Computed values

| crystal | symmetry | system | theory | result |
|---|---|---|---|---|
| Ga4SeS3 | P-3m1 | P-3m1 order with 0% unlike pairs | PBE+D3(BJ) | energy relative to the P3m1 ordering -0.085 meV per atom |
| cubic TaGe | F4̄3m | - | optB88-vdW | density of electronic states g(E) within roughly 0.2 eV on either side of the Fermi level 0.823 states/eV per atom; mean magnitude of the group velocity on the Fermi surface 3.797 10⁵ m/s |